Simulation summary

r2SCAN run on amorphous Ga-Zn oxide (Ga:Zn = 1:2), O atom (bonded to 1 Ga and 3 Zn; to 1 Ga and 2 Zn without the defect; 2.95 Å from the defect) at an O vacancy (charge +2; the missing O was bonded to 2 Ga and 2 Zn; nearest metals Ga at 2.1 Å, Zn at 2.4 Å, Zn at 2.8 Å, Ga at 3.0 Å and Zn at 3.4 Å) (remark: such values missed their lab check; a learned potential made the glass; includes a lasting rearrangement of the glass) finished: C_Q(¹⁷O) = -3.14 MHz, quadrupole asymmetry parameter η = 0.87
PBEsol run on monoclinic (P21/c) ZrO2 with Al on 6.25% of the cation sites and F on 3.12% of the anion sites, stress-free, one quasi-random Zr30Al2O62F2 cell (remark: not checked against measurements) finished: relative energy (polar Pca2_1 phase = 0) = -49.7 meV per formula unit
HSE06 on r²SCAN+rVV10 geometries run on Ce-doped t-HfO₂ (P42/nmc) at 12.5% of cation sites, with dopants filling successive neighbouring cation planes perpendicular to the polar-phase b axis, variable-cell relaxation to zero stress, Hf₂₈Ce₄O₆₄ supercell (remark: not checked against measurements) finished: shift of the highest occupied level from its position in the polar Pca2_1 phase, using anion alignment = -0.18 eV, ΔE_C relative to the polar Pca21 phase (aligned at the anions) = 0.00 eV
HSE06 run on I substitutional at the S site of freestanding single-layer 1T-SnS₂ (remark: a lower bound, as the guest's own compounds aren't counted; not checked against measurements) finished: E_f(q = 0), Sn-rich, μ_I = μ(solid I) = 0.30 eV, E_f(q = 0), S-rich, μ_I = μ(solid I) = 0.98 eV